The reaction O-H* + RuCpEt(CO)2 → O-RuEt(CO)2* + CpH (RuCpEt(CO)2 = dicarbonyl(cyclopentadienyl)(ethyl)ruthenium) at a full inhibitor layer of acetic acid (bound by AcOH + OH* → C2H3O2* + H2O; 3.4 per nm²) on amorphous SiO2 with 4.1 OH per nm² (1.45 nm² cell) was studied in ωB97M-V//r2SCAN+rVV10 (remark: not checked against measurements; one patch of a glass that a learned potential made; the slab has a lower form), where its apparent barrier (transition state vs. separated reactants) equals 1.94 eV, its E_a from the adsorbed state equals 2.73 eV, its E_TS(inhibited) − E_TS(uninhibited), each at its best site equals 1.36 eV, its ΔE_r for forming the adsorbed products from the non-interacting reactants equals 0.67 eV and its overall energy change of reaction from isolated reactants to isolated products equals 1.02 eV.